First-principles data

Formula	Space group	Method	Remark	ΔE<sub>mix</sub> vs. Cm Pb<sub>3</sub>Hg<sub>3</sub>SeTe<sub>5</sub> and Cm Pb<sub>3</sub>Hg<sub>3</sub>SeS<sub>5</sub> [meV atom⁻¹]
Pb3Hg3SeTeS4	Cm	LDA	doubtful: it includes the strain energy of another functional's geometry	24.51
monoclinic Pb<sub>3</sub>Hg<sub>3</sub>SeTe<sub>4</sub>S	Cm	LDA	doubtful: it includes the strain energy of another functional's geometry	15.78